{"formula": "orthorhombic Ti3MoN2 (100)", "sg": "Imm2", "case": "6.2 Å film", "xc": "DFT (LDA)", "mean nearest-neighbor separation [angstrom]": 1.984, "slab thickness between the outermost nuclei [angstrom]": 4.392, "minimum nearest-neighbour distance [angstrom]": 1.940}
{"formula": "monoclinic FeNi4 (100)", "sg": "C2/m", "case": "7.2 Å film", "xc": "optB88-vdW", "work function [eV]": 4.74, "experimental value": "FeNi4 (Fm-3m): work function 5 eV"}
{"formula": "monoclinic SnPtS4", "sg": "C2/m", "case": "2D sheet, 2 layers", "xc": "r²SCAN+D3(BJ)", "mean nearest-neighbor separation [angstrom]": 2.422, "vertical height h between the lowest and highest atoms [angstrom]": 8.497, "mean layer spacing [angstrom]": 5.694}
{"formula": "Sn2AsI", "sg": "R-3m", "xc": "RPBE", "density of states N(E) averaged over approximately EF ± 0.2 eV [states/eV per atom]": 0.108}
{"formula": "GaAlN2", "sg": "P3m1", "xc": "HSEsol", "calculated largest energy gap near the Fermi level [eV]": 3.871, "calculated electronic gap between occupied and empty levels [eV]": 3.871}
{"formula": "orthorhombic ordered Pt2Si0.5Ge0.5", "sg": "Cmmm", "xc": "DFT-PBE", "unit-cell edge length a [angstrom]": 5.638, "lattice constant b [angstrom]": 6.186, "unit-cell parameter c [angstrom]": 5.656}
{"formula": "tetragonal Al3PAs2 (100)", "sg": "I-4m2", "case": "7.9 Å film", "xc": "DFT-PBEsol", "mean nearest-neighbor separation [angstrom]": 2.394, "slab thickness between the outermost nuclei [angstrom]": 6.496, "minimum nearest-neighbour distance [angstrom]": 2.340}
{"formula": "Ag3CuNi2Sn2", "sg": "Amm2", "xc": "DFT-PBEsol", "unit-cell edge length a [angstrom]": 4.430, "lattice constant b [angstrom]": 5.822, "unit-cell parameter c [angstrom]": 9.654}
{"formula": "monoclinic AgSbS3", "sg": "C2/m", "xc": "DFT-r2SCAN", "CBM effective mass [m_e]": 0.27}
{"formula": "tetragonal TiSb2 (titanium diantimonide)", "sg": "I4/mcm", "case": "(101) surface, 10.8 Å film", "xc": "r²SCAN+SOC", "remark": "doubtful: it includes the strain energy of another functional's geometry", "E_surf [J m-2]": 0.92}
{"formula": "NiFe", "case": "(101) film, about 10 Å thick", "xc": "DFT-PBEsol", "density of states N(E) averaged over approximately EF ± 0.2 eV [states/eV per atom]": 0.884, "spin polarisation of the electronic states near the Fermi level [%]": -56.34, "largest on-site spin moment [Bohr magnetons]": 2.728}
{"formula": "CdInAlS4", "case": "2D sheet", "xc": "HSE06@PBE", "remark": "doubtful", "electron affinity [eV]": 4.02}
{"formula": "orthorhombic Cu2MnSn (001)", "sg": "Cmcm", "case": "6.5 Å film", "xc": "WC", "remark": "doubtful", "spin polarisation of the electronic states near the Fermi level [%]": -21.55}
{"formula": "trigonal MoTaS2Se2", "sg": "P3m1", "case": "neutral Se vacancy defect (next to 3 Ta), 24-atom cell", "xc": "PBE+D3(BJ)", "average outward displacement of the defect's nearest neighbors [angstrom]": 0.148, "maximum atomic displacement in the host lattice [angstrom]": 0.329}
{"formula": "GaAlO3", "case": "Zn atom occupying a Ga lattice site in a sheet, 1 in 7", "xc": "DFT-PBEsol", "unit-cell edge length a [angstrom]": 2.980, "vertical height h between the lowest and highest atoms [angstrom]": 4.462, "⟨d⟩ from the doped site to its 4 NNs [angstrom]": 1.933, "ΔA_atom/A_atom [%]": 0.432}
{"formula": "tetragonal NbN (niobium nitride)", "sg": "I4_1md", "case": "(110) surface, 13.4 Å film", "xc": "DFT-PBE", "electron affinity [eV]": 2.62}
{"formula": "Hf3TiSe8", "case": "Sb substituting for Se (site 1 of 4) in a sheet, 1 in 24", "xc": "DFT-PBEsol", "work function [eV]": 5.33}
{"formula": "rhombohedral B4N3P", "sg": "R-3m", "case": "2D sheet, 3 layers", "xc": "HSE06@PBE", "calculated band gap [eV]": 3.86}
{"formula": "GaP (gallium phosphide)", "case": "(110) surface, 3.8 Å film", "xc": "PET-OMAD-S (machine-learned potential)", "E_surf [J m-2]": 0.73, "experimental value": "surface energy 0.94 J/m² ((110) face, fracture energy, fracture experiments)"}
{"formula": "monoclinic Pt2S2SeTe", "sg": "Pm", "case": "As atom occupying a Te lattice site, 1 in 4", "xc": "PET-MAD-S 1.6 (machine-learned potential)", "remark": "doubtful: it includes the strain energy of another functional's geometry", "substitution energy E_sub [eV]": 0.04}
{"formula": "Sn3Ge3Si2", "sg": "P3m1", "case": "neutral Si interstitial, 32-atom cell, from the pure elements", "xc": "DFT-PBE", "formation energy E_f [eV]": 2.29}
{"formula": "monoclinic SnPt2S2Se4", "sg": "C2", "case": "2D sheet, 1 layer", "xc": "r²SCAN+D3(BJ)", "ionization potential (IP) [eV]": 6.26}
{"formula": "rocksalt sodium bromide", "case": "Te atom occupying a Br lattice site, 1 in 16", "xc": "MACE-MPA-0 (machine-learned potential)", "substitution energy E_sub [eV]": 2.91}
{"formula": "orthorhombic MoMn", "sg": "Cmmm", "xc": "DFT-PBEsol", "volume per atom [Å³ per atom]": 13.2}